DFT results

Compound; Symmetry; Case; Theory; Substitution energy [eV]
TiW2Si2C5; P3m1; Al_Si center (site 2 of 2), 1 in 8; GGA-PBEsol; 0.0
GeSi9C2; Pmm2; Pb_Si center (site 2 of 9), 1 in 36; GGA-PBEsol; 2.0